First-principles data

## Se4SrY2 in #10
r2SCAN+rVV10 results
minimum directional electron effective mass: 0.30 m₀
maximum directional electron effective mass: 3.07 m₀
m*_DOS,e: 0.66 m₀
energy separation to the next conduction band at the CBM: 1.50 eV
minimum energy separation to the next conduction band for states near the CBM: 1.39 eV
hole effective mass in the lightest direction: 0.42 m₀

## ILuS in #59
r2SCAN meta-GGA results
minimum directional electron effective mass: 0.69 m₀
maximum directional electron effective mass: 3.43 m₀
m*_DOS,e: 1.87 m₀
energy separation to the next conduction band at the CBM: 0.43 eV
minimum energy separation to the next conduction band for states near the CBM: 0.00 eV
hole effective mass in the lightest direction: 0.27 m₀

## CaGeS2 in P21/m
r2SCAN meta-GGA results
minimum directional electron effective mass: 0.11 m₀
maximum directional electron effective mass: 3.90 m₀
m*_DOS,e: 0.75 m₀
energy separation to the next conduction band at the CBM: 1.41 eV
minimum energy separation to the next conduction band for states near the CBM: 1.27 eV
energy of the lowest opposite-spin conduction state above the conduction band minimum: 0.00 eV

## O3PoRa in #161
r2SCAN meta-GGA results
minimum directional electron effective mass: 0.50 m₀
maximum directional electron effective mass: 0.67 m₀
m*_DOS,e: 1.45 m₀
energy separation to the next conduction band at the CBM: 0.06 eV
minimum energy separation to the next conduction band for states near the CBM: 0.00 eV
hole effective mass in the lightest direction: 0.49 m₀

## NaPb2S4Sb in #42
r2SCAN meta-GGA results
minimum directional electron effective mass: 0.23 m₀
maximum directional electron effective mass: 2.54 m₀
m*_DOS,e: 0.56 m₀
energy separation to the next conduction band at the CBM: 0.38 eV
minimum energy separation to the next conduction band for states near the CBM: 0.25 eV
hole effective mass in the lightest direction: 0.18 m₀

## GeInO3 in #162
r2SCAN meta-GGA results
minimum directional electron effective mass: 0.19 m₀
maximum directional electron effective mass: 0.32 m₀
m*_DOS,e: 0.27 m₀
energy separation to the next conduction band at the CBM: 3.83 eV
minimum energy separation to the next conduction band for states near the CBM: 3.58 eV
energy of the lowest opposite-spin conduction state above the conduction band minimum: 0.00 eV

## GeSi in #187
r2SCAN meta-GGA results
minimum directional electron effective mass: 0.34 m₀
maximum directional electron effective mass: 0.49 m₀
m*_DOS,e: 2.00 m₀
energy separation to the next conduction band at the CBM: 0.64 eV
minimum energy separation to the next conduction band for states near the CBM: 0.46 eV
hole effective mass in the lightest direction: 0.31 m₀

## OSn in #45
r2SCAN+rVV10 results
minimum directional electron effective mass: 0.26 m₀
maximum directional electron effective mass: 2.17 m₀
m*_DOS,e: 0.68 m₀
energy separation to the next conduction band at the CBM: 0.93 eV
minimum energy separation to the next conduction band for states near the CBM: 0.85 eV
hole effective mass in the lightest direction: 0.35 m₀